Calculated properties

* ferroelectric o-phase (Pca21) Hf₀.₅Zr₀.₅O₂ (001) layer between two grounded W (110) contacts, 8 cation planes thick, ordered alloy, bcc W strained to fit the film, abrupt single-domain model, polarization counted from cubic fluorite, with Ti in place of the metal of the electrode's first plane at its top interface, polarized away from the top interface, at the interface that the polarization points away from: r2SCAN+rVV10 (remark: not checked against measurements) vertical distance between the outermost film cations and the electrode's surface plane 2.86 Å, buckling of the first electrode layer 0.23 Å, net Bader charge on the half of the electrode adjacent to the interface 5.97 e/nm², average net charge on the film's outermost oxygen atoms from Bader analysis -1.39 e, greatest out-of-plane protrusion of the film's O atoms past its interfacial cation layer 1.75 Å
* a shorted capacitor of wurtzite Al0.67Sc0.33N (0001) between Mo(110) electrodes, 8 cation planes thick, ordered alloy with zigzag chains of the rarer cation, bcc Mo strained to fit the film, abrupt single-domain model, with 1/3 N added for each outermost cation at its top interface, polarized away from the top interface, at the interface that the polarization points away from: r2SCAN+rVV10 (remark: not checked against measurements; an electrode reconstructed) vertical distance between the outermost film cations and the electrode's surface plane 2.57 Å, buckling of the first electrode layer 0.53 Å, net Bader charge on the half of the electrode adjacent to the interface 7.71 e/nm², average net charge on the film's outermost nitrogen atoms from Bader analysis -1.82 e, greatest out-of-plane protrusion of the film's N atoms past its interfacial cation layer 3.70 Å
* shorted MFM stack of RuAl(110)/o-Hf₀.₅Zr₀.₅O₂(001) (Pca21)/RuAl(110), 8 cation planes thick, ordered alloy, CsCl-type RuAl strained to fit the film, abrupt single-domain model, polarization counted from cubic fluorite, with 1/2 F added for each outermost cation at its top interface, polarized away from the top interface, at the interface that the polarization points toward: r2SCAN+rVV10 (remark: not checked against measurements; the film reconstructed here) vertical distance between the outermost film cations and the electrode's surface plane 2.42 Å, buckling of the first electrode layer 0.51 Å, net Bader charge on the half of the electrode adjacent to the interface 0.25 e/nm², average net charge on the film's outermost oxygen atoms from Bader analysis -1.38 e, greatest out-of-plane protrusion of the film's O atoms past its interfacial cation layer 0.90 Å